Simulation summary

Calculations on free-standing 2H-WS2 monolayer with an adsorbed Cr atom with HSE06 hybrid DFT (remark: such sites, shapes and spins missed their lab check) yield a total magnetic moment (spin only) in charge state +1 of 5 Bohr magnetons, a nearest-neighbour Cr–S distance in charge state +1 of 2.48 Å, a Cr atom height h relative to the outer atomic plane of the sheet at charge +1 of 1.63 Å, a net atomic charge of Cr from Bader analysis, charge state +1 of 0.89 e, a total magnetic moment (spin only) in charge state 0 of 6 Bohr magnetons and a nearest-neighbour Cr–S distance in charge state 0 of 2.59 Å.